Simulation summary

Formula  Space group  Case  Theory  Remark  Result
TaCp(CO) adsorbed on Al-terminated Al3Ta(110)  -  -  rev-vdW-DF2  -  q_Bader(ads) -1.70 e; adsorption-induced work function change at a coverage of one adsorbate per 1.4 nm² -0.11 eV; highest harmonic wavenumber of the adsorbate 3157 cm⁻¹
α-quartz SiO2  P3221  Al on Si's site, net spin 2 μB at charge +1 and 1 μB at charge 0  HISS  such values missed their lab check  energy of the effective phonon mode at charge +1, 1D configuration coordinate for the +1/0 transition 42 meV; structural relaxation energy of the q = 0 state from the atomic positions of the q = +1 state 1.72 eV; Huang-Rhys parameter for charge state 0, from the relaxed geometry of charge state +1 29; energy of the effective phonon mode at charge 0, 1D configuration coordinate for the +1/0 transition 53 meV; emission bandwidth at 0 K for electron capture by a center of charge +1 0.76 eV
wurtzite GaN  P63mc  Fe on Ga's site, neutral, 5 unpaired electrons, 1e20 defects/cm³, averaged over directions  HSE06 (partly with r2SCAN force constants) + T-matrix and Boltzmann transport  the same calculation in r2SCAN missed its lab check; leaves out scattering by the defect's spin or reorientation  thermal conductivity (lattice part, 200 K) 359 W/(m K); thermal conductivity (lattice part, 400 K) 157 W/(m K); thermal conductivity (lattice part, 600 K) 99.9 W/(m K)
an intermediate of the gas-phase ligand exchange IrF6 + BCl3 → IrClF5 + BCl2F  -  quartet, whose only reacting bonds are the old Ir-F and the new B-F  ωB97X-D3(BJ)  -  ΔS(298 K, 1 bar) relative to separated reactants -123.7 J/(mol K); F–B distance for the extra bond between the two reactants 1.54 Å; Mayer bond index of the additional F–B bond joining the two reactants 0.72; sum of Hirshfeld charges on the atoms of the first reactant 0.05 e; net spin population on the first reactant fragment 2.00